Computed values

formula	symmetry	theory	magnetic moment per atom [μB per atom]
BaS₂Sn₄Te₃	R-3m, #166	r2SCAN meta-GGA	0.00
As₂NaSnZn₄	R-3m, #166	r2SCAN meta-GGA	0.00
Br₄H₂Lu₃	P-3m1, #164	r2SCAN+rVV10	0.00
La2MgCu2	Cmmm	r2SCAN meta-GGA	0.00
ThS2	Fm-3m	r2SCAN meta-GGA	0.00
SbSeI	C2/m	r2SCAN meta-GGA	0.00
Lu₄Nb₃O₁₆V	C2, #5	r2SCAN+rVV10	0.00
TeO2Cl2	Cmce	r2SCAN+D4	0.00
NiAs-type ZrTe	P63/mmc	DFT (PBE)	0.00
beta-BaCu₂S₂	-	DFT (PBE)	0.00
NaTl(IO3)2	R3	r2SCANh	0.00
SnTe₄Th	Cmc2₁, #36	rev-vdW-DF2	0.00
CuLaS₂	P3m1, #156	DFT (PBEsol)	0.00
CaHg₂Sr₂	I4/mmm, #139	DFT (PBEsol)	0.00
Al₂GaNb	I4/mmm, #139	r2SCAN meta-GGA	0.00
BaRa	Pm-3m, #221	DFT (PBE)	0.00
AuCs₂LiO₂	Fmmm, #69	r2SCAN meta-GGA	0.00
beta-lithium zirconium chloride	C2/m, #12	r2SCAN+rVV10	0.00
PtCdPb	F-43m	r2SCAN meta-GGA	0.00
hafnium silicon telluride	P4/nmm, #129	DFT (PBEsol)	0.00
beryllium metaphosphate	P2₁/c, #14	r2SCAN+rVV10	0.00
Mg₂Tl	I4₁/amd, #141	r2SCAN meta-GGA	0.00
AlC₂KN₄	I-42d, #122	r2SCAN meta-GGA	0.00
Cd₃Pt	I4/mmm, #139	r2SCAN meta-GGA	0.00